Relaxed structures from a DFT study of these cases:
- the Mn-B pair (Mn on Cu's site and interstitial B) in Cu (Fm-3m); 108-site supercell
- Mn on Cu's site in Cu (Fm-3m); 108-site supercell
- interstitial B in Cu (Fm-3m); 108-site supercell

They can include metastable forms, forms that only their symmetry keeps from distorting, and reference structures, such as a clean host or a free molecule. Many lattices were held, and may come from another functional. Learned potentials proposed many of the starting structures, and made any amorphous part.

A supercell with Mn in place of Cu and interstitial B (1 B, 107 Cu and 1 Mn atoms, net moment 4.4 μB), relaxed in r2SCAN:
109
Lattice="0 0 10.7158 10.7158 0 0 0 10.7158 0" pbc="T T T"
Cu 1.786 0 1.782
Cu 5.197 0 1.774
Cu 9.09 0 1.774
Cu 0.032 1.815 1.787
Cu 3.54 1.815 1.787
Cu 7.144 1.947 1.774
Cu 1.786 3.588 1.791
Cu 5.329 3.604 1.787
Cu 8.959 3.604 1.787
Cu 0.016 5.358 1.791
Cu 3.556 5.358 1.791
Cu 7.144 5.358 1.782
Cu 1.786 7.128 1.791
Cu 5.329 7.112 1.787
Cu 8.959 7.112 1.787
Cu 7.144 8.769 1.774
Cu 0.032 8.901 1.787
Cu 3.54 8.901 1.787
B 7.144 0 1.933
Cu 0.029 0 3.598
Cu 3.543 0 3.598
Cu 1.786 1.798 3.583
Cu 5.359 1.785 3.587
Cu 8.929 1.785 3.587
Cu 0.002 3.574 3.577
Cu 3.57 3.574 3.577
Cu 7.144 3.601 3.598
Cu 1.786 5.358 3.579
Cu 5.346 5.358 3.583
Cu 8.942 5.358 3.583
Cu 0.002 7.142 3.577
Cu 3.57 7.142 3.577
Cu 7.144 7.115 3.598
Cu 1.786 8.918 3.583
Cu 5.359 8.931 3.587
Cu 8.929 8.931 3.587
Cu 7.144 0 3.839
Cu 1.786 0 5.366
Cu 5.313 0 5.417
Cu 8.975 0 5.417
Cu 0.008 1.795 5.36
Cu 3.564 1.795 5.36
Cu 7.144 1.831 5.417
Cu 1.786 3.579 5.354
Cu 5.348 3.58 5.36
Cu 8.939 3.58 5.36
Cu 0.007 5.358 5.354
Cu 3.565 5.358 5.354
Cu 7.144 5.358 5.366
Cu 1.786 7.137 5.354
Cu 5.348 7.136 5.36
Cu 8.939 7.136 5.36
Cu 0.008 8.92 5.36
Cu 3.564 8.92 5.36
Cu 7.144 8.885 5.417
Cu 0.032 0 7.142
Cu 3.54 0 7.142
Cu 1.786 1.801 7.135
Cu 5.336 1.808 7.147
Cu 8.952 1.808 7.147
Cu 0.011 3.583 7.134
Cu 3.561 3.583 7.134
Cu 7.144 3.604 7.142
Cu 1.786 5.358 7.13
Cu 5.343 5.358 7.135
Cu 8.945 5.358 7.135
Cu 0.011 7.133 7.134
Cu 3.561 7.133 7.134
Cu 7.144 7.112 7.142
Cu 1.786 8.915 7.135
Cu 5.336 8.908 7.147
Cu 8.952 8.908 7.147
Cu 7.144 0 7.154
Cu 1.786 0 8.916
Cu 5.311 0 8.889
Cu 8.977 0 8.889
Cu 0.018 1.802 8.917
Cu 3.554 1.802 8.917
Cu 7.144 1.833 8.889
Cu 1.786 3.585 8.916
Cu 5.342 3.59 8.917
Cu 8.946 3.59 8.917
Cu 0.013 5.358 8.916
Cu 3.559 5.358 8.916
Cu 7.144 5.358 8.916
Cu 1.786 7.131 8.916
Cu 5.342 7.125 8.917
Cu 8.946 7.125 8.917
Cu 0.018 8.914 8.917
Cu 3.554 8.914 8.917
Cu 7.144 8.883 8.889
Mn 7.144 0 10.593
Cu 0.03 0 10.684
Cu 3.542 0 10.684
Cu 1.786 1.801 10.703
Cu 5.32 1.824 10.692
Cu 8.968 1.824 10.692
Cu 0.019 3.591 10.709
Cu 3.553 3.591 10.709
Cu 7.144 3.602 10.684
Cu 1.786 5.358 10.708
Cu 5.342 5.358 10.703
Cu 8.945 5.358 10.703
Cu 0.019 7.125 10.709
Cu 3.553 7.125 10.709
Cu 7.144 7.114 10.684
Cu 1.786 8.914 10.703
Cu 5.32 8.892 10.692
Cu 8.968 8.892 10.692

A supercell with Mn in place of Cu and interstitial B (1 B, 107 Cu and 1 Mn atoms, net moment 4.7 μB), relaxed in r2SCAN:
109
Lattice="0 0 10.7158 10.7158 0 0 0 10.7158 0" pbc="T T T"
Mn 7.16 0 0.023
Cu 10.667 0 0.034
Cu 1.774 1.792 0.007
Cu 5.346 1.821 0.014
Cu 8.946 1.823 0.013
Cu 0.005 3.587 0.007
Cu 3.563 3.609 0.028
Cu 7.149 3.576 0.008
Cu 1.775 5.358 0.013
Cu 5.371 5.358 0.016
Cu 8.932 5.358 0.01
Cu 0.005 7.129 0.007
Cu 3.563 7.107 0.028
Cu 7.149 7.14 0.008
Cu 1.774 8.924 0.007
Cu 5.346 8.895 0.014
Cu 8.946 8.893 0.013
Cu 3.581 0 0.162
Cu 1.757 0 1.816
Cu 5.365 0 1.846
Cu 8.945 0 1.826
Cu -0.001 1.798 1.796
Cu 3.567 1.816 1.823
Cu 7.148 1.816 1.815
Cu 1.781 3.578 1.793
Cu 5.361 3.586 1.8
Cu 8.937 3.585 1.797
Cu 0.002 5.358 1.794
Cu 3.57 5.358 1.805
Cu 7.154 5.358 1.793
Cu 1.781 7.138 1.793
Cu 5.361 7.13 1.8
Cu 8.937 7.13 1.797
Cu -0.001 8.918 1.796
Cu 3.567 8.9 1.823
Cu 7.148 8.9 1.815
Cu 3.563 0 3.585
Cu 7.159 0 3.573
Cu 10.711 0 3.583
Cu 1.774 1.8 3.576
Cu 5.367 1.806 3.582
Cu 8.936 1.802 3.578
Cu 0.002 3.58 3.574
Cu 3.571 3.588 3.576
Cu 7.155 3.589 3.581
Cu 1.78 5.358 3.574
Cu 5.369 5.358 3.575
Cu 8.941 5.358 3.574
Cu 0.002 7.136 3.574
Cu 3.571 7.128 3.576
Cu 7.155 7.127 3.581
Cu 1.774 8.916 3.576
Cu 5.367 8.91 3.582
Cu 8.936 8.914 3.578
Cu 1.762 0 5.333
Cu 5.385 0 5.329
Cu 8.928 0 5.341
Cu 3.57 1.815 5.33
Cu 5.366 3.584 5.35
Cu 3.573 5.358 5.344
Cu 5.366 7.132 5.35
Cu 3.57 8.901 5.33
Cu 7.152 1.796 5.35
Cu 10.714 1.796 5.352
Cu 1.783 3.578 5.354
Cu 8.939 3.582 5.351
Cu 0.003 5.358 5.351
Cu 7.157 5.358 5.35
Cu 1.783 7.138 5.354
Cu 8.939 7.133 5.351
Cu 7.152 8.92 5.35
Cu 10.714 8.919 5.352
Cu 3.574 0 6.992
Cu 7.172 0 7.116
Cu 10.686 0 7.1
Cu 1.775 1.796 7.135
Cu 5.367 1.81 7.12
Cu 8.931 1.805 7.123
Cu 3.572 3.605 7.115
Cu 7.153 3.588 7.127
Cu 10.715 3.581 7.134
Cu 1.777 5.358 7.13
Cu 5.372 5.358 7.127
Cu 8.937 5.358 7.13
Cu 3.572 7.111 7.115
Cu 7.153 7.127 7.127
Cu 10.715 7.135 7.134
Cu 1.775 8.92 7.135
Cu 5.367 8.906 7.12
Cu 8.931 8.911 7.123
Cu 1.588 0 8.932
B 3.516 0 8.937
Cu 5.466 0 8.88
Cu 8.951 0 8.905
Cu 7.165 1.825 8.908
Cu 10.68 1.826 8.924
Cu 3.574 1.944 8.926
Cu 1.761 3.603 8.928
Cu 5.382 3.61 8.926
Cu 8.929 3.594 8.925
Cu 3.571 5.358 8.928
Cu 7.159 5.358 8.93
Cu 10.706 5.358 8.927
Cu 1.761 7.113 8.928
Cu 5.382 7.106 8.926
Cu 8.929 7.122 8.925
Cu 3.574 8.772 8.926
Cu 7.165 8.891 8.908
Cu 10.68 8.89 8.924
